Compound	Symmetry	Case	Functional	Result	experimental value
Sc2SiSe	R-3m	-	r²SCAN	N(E) within ~0.2 eV of EF 0.182 states/eV per atom; average electron speed at the Fermi level 5.529 10⁵ m/s	-
Sc4AsSe3	Cmmm	-	HSE06	N(E) within ~0.2 eV of EF 0.395 states/eV per atom	-
SiSn	P-4m2	-	PBEsol	N(E) within ~0.2 eV of EF 0.071 states/eV per atom; VRH shear modulus G 34.33 GPa; Young's modulus (Voigt–Reuss–Hill average) 86.81 GPa; c11 109.2 GPa; c12 31.11 GPa; c13 43.71 GPa	-
corundum-type V2O3	R-3c	-	r²SCAN	cell length a 4.981 Å; c-axis lattice parameter 14.04 Å; density ρ 4.950 g/cm³; average nearest-neighbour interatomic distance 1.974 Å; smallest first-neighbour distance of oxygen 1.974 Å; largest O–ligand distance in the first coordination shell 2.068 Å	a = 4.952, c = 14.003 Å (corundum, single crystal, metallic phase), density 4.843 g/cm³ (corundum)
Ta4Zr4SiGe3	Pm	-	vdW-DF2	N(E) within ~0.4 eV of EF 0.558 states/eV per atom	-
C2H6Cl2SO	P21	-	HSE06+D3	computed VBM–CBM gap 3.9 eV	-
Cu2ScYO4	P-3m1	-3.6% biaxial strain in the (0001) plane	TASK	conduction-band effective mass 0.95 m_e	-
WAs	Cmcm	-	PET-OMAD-S (machine-learned potential)	V/N 16 Å^3/atom	-